First-principles data

At the r²SCAN level, O_i near the a-HfO2/a-In3GaZn2O8 interface (0.9 Å into the amorphous HfO2 from interface 1, bonded to 2 Hf + 1 O at charge +1, bonded to 1 Hf + 1 In + 1 Zn at charge -2) (remark: one site in one model; the same calculation in HSE06 missed its lab check) shows an E_t − E_v (+1/0), a-In3GaZn2O8 of 0.20 eV and an E_t − E_v (0/-2), a-In3GaZn2O8 of 0.63 eV. At the HSE06 level, V_O near the a-Al2O3/a-In3GaZn2O8 interface (4.2 Å into the amorphous Al2O3 from interface 2, at a site bonded to 3 Al) (remark: one site in one model; one charge is only metastable; not converged with the cell's size; an unsure charge correction; a lower structure may be missing; this method missed its lab check) shows an E_t − E_v (+2/+1), a-In3GaZn2O8 of 4.40 eV, a thermodynamic transition level (+2/+1), energy below the conduction band minimum of amorphous In3GaZn2O8 of -2.14 eV, an E_t − E_v (+2/+1), a-Al2O3 of 4.70 eV, a thermodynamic transition level (+2/+1), energy below the conduction band minimum of amorphous Al2O3 of 0.74 eV, an E_t − E_v (+2/0), a-In3GaZn2O8 of 3.83 eV and a thermodynamic transition level (+2/0), energy below the conduction band minimum of amorphous In3GaZn2O8 of -1.57 eV.